Computed values

compound & system & theory & remark & result \\
\hline
wurtzite AlN with Sc on 41.7% of the cation sites, with the dopants confined to every second basal plane & stress-free, Al28Sc20N48 cell & HSE06 hybrid DFT & - & a-axis lattice constant 3.289 Å; lattice parameter c 5.101 Å \\
Si (silicon) & substitutional Zn next to interstitial Li, charge -1, atom: Si with 3 Si at 2.34 to 2.37 Å, 1 Zn at 2.40 Å and 1 Li at 2.63 Å, 2.4 Å from the defect & HSE06 ΔSCF on r²SCAN geometries & such values missed their lab check; one k-point can split like atoms by about 0.3 eV; the frozen core may make Si's shifts 10 to 20% too large & Si 2p binding energy shift with respect to the pristine bulk -0.86 eV \\
a-HfO$_2$ with an OH site density of 6.7 sites/nm² & dimethylbis(methylcyclopentadienyl)hafnium adsorbed, 1.19 nm² periodic slab, gas held at 10 Pa & transition-state theory on r²SCAN+rVV10 & not checked against measurements; crowded by its periodic images; one patch of a glass that a learned potential made & log10 θ$_{mol}$,eq (fractional, non-reactive) at 250 °C -1.5 \\
Ir(111), with a quarter layer of O in fcc hollows (2×2) & C atom (bonded to 3 H and N; one of 6 alike) of intact adsorbed SiH(NMe2)3, coverage 0.98 per nm² & r²SCAN ΔSCF on r²SCAN+rVV10 geometries & its lab check passed, but had no case like this; at best metastable, as a reacted form is lower & C 1s binding energy (referenced to the Fermi level, calibrated to one measured line) 285.19 eV \\
clean (10$\bar{1}$0) facet of wurtzite-structure ZnO & reaction Zn* + Hhfac(g) → Zn(hfac)* + H* (on O) at a top Zn atom (originally bonded to 3 O), periodic surface cell, 1.34 nm² in area & RPBE//r²SCAN+rVV10 & not checked against measurements & reaction energy of ligand uptake -1.02 eV \\
amorphous InGaZnO$_4$ (a-InGaZnO$_4$) & In atom (bonded to 5 O; 3.28 Å from the defect) at interstitial H (charge -1; as H on metal; nearest metals Zn at 1.6 Å, In at 1.9 Å, Zn at 2.6 Å, Ga at 3.0 Å and In at 3.3 Å) & r2SCAN meta-GGA & not checked against measurements; a learned potential made the glass; usually not the lowest form at this charge; without the cell's charged background, about 0.2 eV higher per unit of positive charge; with the core hole its sign may differ & initial-state In 1s core-level shift (CLS) from the mean In binding energy in the defect-free film 0.01 eV; In 1s binding energy shift without final-state effects, relative to the same atom in the absence of the defect -0.06 eV \\
4H-silicon carbide & Si-site Ti next to a vacancy on the Si sublattice, 4H polytype, charge -2, spin 1, on the hexagonal site of Si and the quasi-cubic site of Si, about Cs symmetry, nucleus: Si with 4 C at 1.83 to 1.91 Å, 1.83 Å from the atom with the most spin, mean of 2 alike, the highest in isotropic coupling's size of 3 such & PBEsol on HSE06 geometries & - & Voronoi spin population of the atom 0.008 electrons \\
amorphous In-Ga-Zn oxide (In:Ga:Zn = 2:2:1) & O atom (bonded to 1 In and 2 Ga; to 1 In and 3 Ga without the defect; 2.80 Å from the defect) at interstitial H (charge +1; as a hydroxyl; nearest metals Ga at 2.4 Å, Zn at 2.5 Å, Ga at 2.5 Å, Ga at 2.8 Å and In at 2.9 Å) & HSE06 on r²SCAN geometries & such values missed their lab check; a learned potential made the glass; includes a lasting rearrangement of the glass & C_Q(¹⁷O) 6.17 MHz \\
Ti-terminated C49 TiSi2(010) / 4 atomic planes of hcp Ru(0001) / Ti-terminated C49 TiSi2(010) junction & layers named in order from the bottom, domain matching 6:12:6 in surface cells, strain within 2.4%, close-packed rows offset in azimuth by 13° then 13° relative to the preceding layer & LAK + Landauer transport & the same calculation in r2SCAN missed its lab check on sharp joins of pure metals; an idealized interface & RA 11.7 fΩ m²; mean reflection coefficient for electrons 71.8 %; area-normalised Landauer conductance, G/A 0.06107 ×10¹⁵ S/m² \\
bare Ru(0001) & C atom (bonded to 2 H and C, and to 2 Ru of the surface; one of 2 alike) of intact adsorbed C2H4, coverage 0.99 per nm² & r²SCAN ΔSCF on r²SCAN+rVV10 geometries & - & C 1s binding energy (referenced to the Fermi level, calibrated to one measured line) 284.29 eV \\
NHN(ads) on HfN(100) with Hf/N termination & - & rev-vdW-DF2 & the program warned about an electronic state & sum of net atomic Bader charges over the adsorbate -1.17 e; adsorbate-induced work function change, one adsorbate per 1.03 nm² 0.18 eV; top harmonic vibrational frequency of the adsorbed species 3290 cm^-1 \\
(10$\bar{1}$0) face of AlN with all outermost Al singly NH$_2$-terminated and all outermost N singly H-terminated & reaction N-AlMeCl* + NH2 → N-AlCl(CH2)* + NH3 (hydrogen abstraction by a radical; following N-H* + AlMe2Cl → N-AlMeCl* + CH4; the grafted Al is bonded to one N and one NH2 of the surface), simulation box cross-sectional area: 0.93 nm2 & r²SCAN+rVV10 & no other adsorption site was searched & ZPE correction to the pre-reaction adsorption energy 0.04 eV \\